First-principles data

According to PET-OMAD-S (machine-learned potential), In<sub>3</sub>B<sub>2</sub>As<sub>2</sub>Sb<sub>3</sub> (Cm) has an atomic volume of 24.4 A^3/atom.